First-principles data

The removal of one surface atom as Si(g) on monolayer-H-terminated 4H-SiC(000-1), one H per surface C atom, after adsorbing 6.1 O per nm² (0.98 nm² cell) was studied in rev-vdW-DF2//r2SCAN+rVV10 (remark: not checked against measurements; a rebuilt layer, which a real surface needn't reach; an upper bound; on the hexagonally stacked one of this polytype's two terraces; this coverage is unstable against its neighbours, or a lower structure was missed), where its removal energy (at the easiest site found, with any ligands taken from the surface) equals 9.64 eV.
The removal of one surface atom as CO(g) on diamond(111), with one H on each top C atom, after adsorbing 9.1 O per nm² (0.88 nm² cell) was studied in HSE06//r2SCAN+rVV10 (remark: not checked against measurements; an upper bound), where its removal energy (at the easiest site found, with any ligands taken from the surface) equals 5.26 eV.
The removal of one surface atom as GeF4(g) on Ge(111), with one H on each top Ge atom, after replacing 4.8 H per nm² by F (1.25 nm² cell) was studied in HSE06//r2SCAN+rVV10 (remark: not checked against measurements; an upper bound; its electronic state is in doubt), where its removal energy (at the easiest site found, with any ligands taken from the surface) equals 4.31 eV.
Within r2SCAN+rVV10, the removal of one surface atom as AuF3(g) on bare Au(100) following fluorine adsorption, 11.9 × 10¹⁴ cm⁻² F added (1.34 nm² cell) (remark: not checked against measurements; a rebuilt layer, which a real surface needn't reach; an upper bound) is found to have a removal energy (at the easiest site found, with any ligands taken from the surface) of 3.40 eV.
Within r2SCAN+rVV10, the removal of one surface atom as GaCl3(g) on OH/H2O-terminated GaN(0001) (3:1, one ligand on every top Ga) after HCl adsorption at 3.8 nm⁻² (1.05 nm² cell) (remark: not checked against measurements; a rebuilt layer, which a real surface needn't reach; an upper bound; the polar slab has an unscreened field; the starting surface has a lower form) is found to have a removal energy (at the easiest site found, with any ligands taken from the surface) of 4.81 eV.
The removal of one surface atom as NH3(g) on ZrN(100) slab, initially bare, with H surface coverage of 7.2 atoms per square nanometre (0.84 nm² cell) was studied in RPBE//r2SCAN+rVV10 (remark: not checked against measurements; a rebuilt layer, which a real surface needn't reach; an upper bound), where its removal energy (at the easiest site found, with any ligands taken from the surface) equals 1.60 eV.